Calculated properties

formula	system	method	remark	result
rearranged form of bare β-Si3N4(0001)	one impact of a neutral 25 eV Br atom, incident along the normal, on a line that passes 1.78 Å from N 0.8 Å below the top and 0.46 Å from Si 1.9 Å below the top, slab at 0 K, at the moment of the greatest force on the projectile	r2SCAN+rVV10 on r2SCAN geometries	not checked against measurements; one trajectory, not a mean	potential energy relative to the slab at rest and the projectile at infinity 10.08 eV
extra iridium atom in amorphous hydrogenated silicon carbide (a-SiC:H) with H content of 42%	defect charge -1, energetically preferred site of each cell, arithmetic mean over cells	DFT (r2SCAN)	this method missed its lab check; the glass is a bond-switching model	distance from Ir to its nearest neighbor 1.96 Å
arsenic dangling bond with two Ga and one In back-bond neighbors near the interface between Al$_2$O$_3$ and In$_{0.5}$Ga$_{0.5}$As(110)	1.0 Å into the In0.5Ga0.5As from interface 1, the upper (110) face of In0.5Ga0.5As against Al2O3, total charge 0, reaction: among the atoms of As• + HF, a step that breaks As-H and forms As-H	DFT (r2SCAN)	one path at one site in one model; not checked against measurements	final-state energy relative to the isolated neutral dangling bond and gas-phase HF -1.79 eV
aniline adsorbed on Cu(100), with half a layer of Cl in fourfold hollows (c(2×2))	coverage 0.99 per nm², intact	r2SCAN+rVV10	-	deformation energy of the surface 0.01 eV; deformation energy of the adsorbate 0.01 eV; ΔE$_{int}$ of the deformed adsorbate and slab -0.54 eV; nonlocal vdW term of the adsorption energy -0.35 eV